With one-shot HSE06 on r2SCAN+rVV10 orbitals and geometries, we obtain for a free-standing (111) slab of monoclinic (P21/c) HfO2 with 6 cation layers (bare, doped with 2 N for O and 1 O vacancy per 49 Å² cell, dopants in the outermost cation layer) (remark: not checked against measurements) a solution energy (taking up NH3 and giving off H2O) of 2.488 eV per N.